| Compound | Space group | Functional | Shear modulus (Hill average) [GPa] | Young's modulus (Hill average) [GPa] | Poisson's ratio (Hill average) | Longitudinal speed of sound in a polycrystal [km/s] | Transverse speed of sound in a polycrystal [km/s] |
|---|---|---|---|---|---|---|---|
| KTlAs2F12 | P-1, triclinic | GGA-PBEsol | 6.09 | 15.74 | 0.291 | 2.206 | 1.197 |